Calculated properties

Calculations on the N_O–La_Zr pair in baddeleyite (ZrO2) (q = +1, S = 1/2, 3-fold coordinated O site with a mean Zr–O distance of 2.09 Å, approximate C1 symmetry) with r2SCAN on HSE06 geometries yield a N↑ − N↓ summed over all La atoms of 0.00 electrons, a N↑ − N↓ summed over all N atoms of 0.76 electrons, a N↑ − N↓ summed over all O atoms of 0.24 electrons and a N↑ − N↓ summed over all Zr atoms of 0.01 electrons.